{"formula": "W4TcP5", "sg": "Amm2", "xc": "GGA-PBEsol", "calculated density [g/cc]": 11.61, "density of states at the Fermi energy [per eV per atom]": 0.48}
{"formula": "Sr(OH)2", "sg": "Pnma", "xc": "r²SCAN+rVV10", "calculated energy band gap [eV]": 4.77}
{"formula": "Hg3Te2", "sg": "P-3m1", "xc": "r²SCAN", "volume per atom [Å³/atom]": 33.5}
{"formula": "Ra2BaZrO5", "sg": "P4/mmm", "xc": "r²SCAN", "formation energy per atom [eV atom⁻¹]": -3.14}
{"formula": "InZr4N3", "sg": "P-6m2", "case": "spin-unpolarized", "xc": "r²SCAN", "volume per atom [Å³/atom]": 14.8}
{"formula": "BaPtSbH", "sg": "P3m1", "xc": "r²SCAN+rVV10", "formation energy per atom [eV atom⁻¹]": -0.82}
{"formula": "InF3", "sg": "R-3c", "xc": "r²SCAN+rVV10", "vertical energy spacing from the valence band edge to the next band below [eV]": 0.00, "minimum energy spacing between the highest and second-highest valence bands near the band edge [eV]": 0.00, "splitting between the spin-up and spin-down conduction band minima [eV]": 0.00, "depth of the highest opposite-spin valence state below the valence band maximum [eV]": 0.00}
{"formula": "Rb3Ba5Au10Sn2", "sg": "R-3m", "xc": "GGA-PBE", "volume per atom [Å³/atom]": 36.5}
{"formula": "KIO3", "sg": "P2_13", "xc": "r²SCAN+rVV10", "net magnetization [Bohr magnetons per atom]": 0.00}
{"formula": "Ca–P complex in 8-nm-thick Al2Ga17In17N36", "xc": "VASP (HSE06 on PBE+U geometries)", "defect energy level relative to the valence band maximum [eV]": 0.8378, "electron capture barrier height [eV]": 0.145, "log10 of the nonradiative SRH lifetime [s]": -8.06, "internal quantum efficiency η_int at J = 1000 A·cm⁻² [%]": 36.5}
{"formula": "Ni5Be", "sg": "Cmmm", "xc": "r²SCAN", "volume per atom [Å³/atom]": 10.0}
{"formula": "Ti2SnN", "sg": "P6_3/mmc", "xc": "r²SCAN", "net magnetization [Bohr magnetons per atom]": 0.00}